[r²SCAN] Y3Ag2Ga9 [Immm, no. 71]: interband ε2 (0.5 eV) = 74, interband ε2 (0.75 eV) = 42, interband ε2 (1 eV) = 34, interband ε2 (1.25 eV) = 30, interband ε2 (1.5 eV) = 27, interband ε2 (2 eV) = 27
[r²SCAN] YZr2In [P4/mmm]: interband ε2 (3 eV) = 9.6, interband ε2 (5 eV) = 7.7
[r²SCAN] Ba4SrAl5Sn [P-6m2, no. 187]: interband ε2 (0.5 eV) = 13, interband ε2 (0.75 eV) = 14, interband ε2 (1 eV) = 31, interband ε2 (1.25 eV) = 26, interband ε2 (1.5 eV) = 23, interband ε2 (2 eV) = 19
[r²SCAN] Mg3Rh2Pd [Cmmm]: interband ε2 (3 eV) = 8.5, interband ε2 (5 eV) = 5.2
[r2SCAN+rVV10] BiSb [R-3m, no. 166]: interband ε2 (0.5 eV) = 88, interband ε2 (0.75 eV) = 63, interband ε2 (1 eV) = 60, interband ε2 (1.25 eV) = 65, interband ε2 (1.5 eV) = 59, interband ε2 (2 eV) = 45
[r²SCAN] Sr2Mg4Zn3Al [P-4m2, no. 115]: interband ε2 (0.5 eV) = 59, interband ε2 (0.75 eV) = 40, interband ε2 (1 eV) = 28, interband ε2 (1.25 eV) = 22, interband ε2 (1.5 eV) = 12, interband ε2 (2 eV) = 7.4
[r²SCAN] ZnAl5 [Cm, no. 8]: interband ε2 (3 eV) = 4.1, interband ε2 (5 eV) = 0.98
[r²SCAN] Hf2Zr3 [C2/c, no. 15]: interband ε2 (0.5 eV) = 30, interband ε2 (0.75 eV) = 52, interband ε2 (1 eV) = 42, interband ε2 (1.25 eV) = 33, interband ε2 (1.5 eV) = 34, interband ε2 (2 eV) = 29
[r²SCAN] MoNiRu [P21/m]: interband ε2 (3 eV) = 31, interband ε2 (5 eV) = 11
[r²SCAN] NiZn [C2/m, no. 12]: interband ε2 (3 eV) = 9.5, interband ε2 (5 eV) = 7.2
[r²SCAN] AuTi4N2S [P-6m2, no. 187]: interband ε2 (0.5 eV) = 38, interband ε2 (0.75 eV) = 65, interband ε2 (1 eV) = 44, interband ε2 (1.25 eV) = 35, interband ε2 (1.5 eV) = 28, interband ε2 (2 eV) = 20
[r²SCAN] Sc7Bi [Fm-3m, no. 225]: interband ε2 (3 eV) = 8.6, interband ε2 (5 eV) = 5.9